Simulation summary

## L12 FeNi₃ in Pm3̄m, cubic
PBEsol results
magnetization M: 1.22 μB per atom
observed: saturation moment per atom 1.2 μB (Cu3Au type, ordered, approximate)

## VHfSSe₃ in P3m1, trigonal, uniaxial strain ε = -0.5% along [11̄00]
PBE+D3(BJ) results
magnetization M: 0.17 μB per atom

## TiZr₂NbO₈ in P4̄m2, tetragonal
PBE results
magnetization M: 0.03 μB per atom

## Mn₃VO₈ in R3̄m, rhombohedral, uniaxial strain ε = +0.75% along [112̄0]
PBE+D3(BJ) results
magnetization M: 0.83 μB per atom

## Au₂Fe₄Ge₂Si₅ in C2/m, monoclinic
PBE results
magnetization M: 0.00 μB per atom

## Zr₂VN₃ in I4/mmm, tetragonal
r²SCAN results
magnetization M: 0.38 μB per atom

## VO₂ in Pnma, orthorhombic, +1.8% shear deformation between [100] and [001]
PBEsol results
magnetization M: 0.33 μB per atom

## VTiO₄ in I4̄m2, tetragonal, -3% (110) biaxial strain, out-of-plane dimension fixed
PBE results
magnetization M: 0.16 μB per atom

## PtFe5 in C2/m, on the lattice of PtNi5
PBEsol results
magnetization M: 2.15 μB per atom

## NaTiNBr in R3m, -1.5% biaxial strain in the (0001) plane
optB86b-vdW results
magnetization M: 0.24 μB per atom

## ErS in F4̄3m, cubic, (001)-plane biaxial strain: -2.25%
PBE results
magnetization M: 1.16 μB per atom

## MnRuO₄ in Cmmm, orthorhombic
PBEsol results
remark: doubtful
magnetization M: 0.27 μB per atom

## Co₂Rh₂Ru in I4/mmm, tetragonal
r2SCAN+rVV10 results
magnetization M: 0.90 μB per atom

## B2 CoSi
PBE results
magnetization M: 0.26 μB per atom

## RhIrEu₂Ge₂ in Pmc2₁, orthorhombic
PBE+U results
magnetization M: 2.37 μB per atom

## Mn₂Bi₂Rb₂O₇ in P3̄m1, trigonal
PBE+U results
magnetization M: 0.61 μB per atom

## MnPtNi6 in P4/mmm
vdW-DF-C09 results
magnetization M: 0.77 μB per atom

## FeSb in P6₃/mmc, hexagonal, ferromagnetic (0001) planes stacked antiferromagnetically
LAK results
magnetization M: 0.00 μB per atom

## FeMnAs in P4/nmm, tetragonal
LDA results
magnetization M: 0.00 μB per atom

## ZrCr₂CN₂ in I4mm, tetragonal
WC results
magnetization M: 0.78 μB per atom

## Cu2Sb-type AlMnGe in P4/nmm, tetragonal
LDA results
magnetization M: 0.55 μB per atom
observed: saturation moment per atom 0.567 μB (Cu2Sb type, spontaneous moment)

## FeB₂ in P6/mmm, hexagonal
PBEsol results
magnetization M: 0.21 μB per atom

## Ag2NiGeO4 in Pmm2, +1% biaxial strain in the (001) plane
vdW-DF2 results
magnetization M: 0.13 μB per atom

## Ni₂PdCo₂ in R3̄m, rhombohedral, at p = 10 GPa
PBE results
magnetization M: 0.99 μB per atom

## FePdNi2 in R3m
r2SCAN+rVV10 results
magnetization M: 1.21 μB per atom

## alpha-MnSO₄, (100)-plane biaxial strain: -0.75%
PBE results
magnetization M: 0.83 μB per atom

## rhombohedral BiFeO3 in R3c, +1.5% biaxial strain in the (0001) plane
PBE+U results
magnetization M: 0.00 μB per atom
observed: BiFeO3 (perovskite): saturation moment per atom 0.01 μB (in a saturating field, 5 K, weak ferromagnetism of canted antiferromagnet, epitaxial film, SQUID magnetometry)

## Zn₂CoO₃ in Cmc2₁, orthorhombic, FM ordering
PBEsol results
magnetization M: 0.51 μB per atom

## VWS₄ in P6̄m2, hexagonal
rev-vdW-DF2 results
magnetization M: 0.12 μB per atom

## Zn₂FeAs₂O₈ in P2₁/c, monoclinic
r²SCAN results
magnetization M: 0.00 μB per atom

## EuO in R3m, rhombohedral
HSE06 results
remark: not the ground state
magnetization M: 0.00 μB per atom
observed: EuO (NaCl type, Fm-3m): saturation moment per atom 3.4 μB (0 K)

## VTa₃O₈ in Cmmm, orthorhombic
vdW-DF-C09 results
magnetization M: 0.26 μB per atom